Computed values

Zn$_{3}$STe$_{2}$ (P3m1, No. 156) | Stillinger-Weber (force field) | G$_{VRH}$: 31.97 GPa | polycrystalline Young's modulus (Hill): 84.98 GPa | C11: 147.7 GPa | C12: 72.44 GPa | C13: 51.74 GPa | C33: 112.0 GPa